## bixbyite In$_{2}$O$_{3}$, substitutional Sc impurity at the In site, charge +1, spin 1/2, on the In site with 6 O at a mean 2.19 Å, about C1 symmetry, nucleus: In with 6 O at 2.13 to 2.30 Å, 4.87 Å from the atom with the most spin
r²SCAN on HSE06 geometries results
remark: the isotropic part lacks core polarization
isotropic ¹¹⁵In hyperfine coupling a: -80.3 MHz
axial ¹¹⁵In hyperfine coupling b (A∥ = a + 2b): 1.65 MHz

## ZnGaInO$_{4}$ [P2/m, monoclinic], defect pair of the In vacancy and a substitutional W impurity at the In site, Ga and Zn ordered in rows, charge +1, spin 1/2, on the In site with 6 O at a mean 2.19 Å and the In site with 6 O at a mean 2.19 Å, about C1 symmetry, nucleus: In with 6 O at 2.13 to 2.24 Å, 5.06 Å from the atom with the most spin
PBEsol on HSE06 geometries results
remark: the isotropic part lacks core polarization
isotropic ¹¹⁵In hyperfine coupling a: -5.57 MHz
axial ¹¹⁵In hyperfine coupling b (A∥ = a + 2b): 0.24 MHz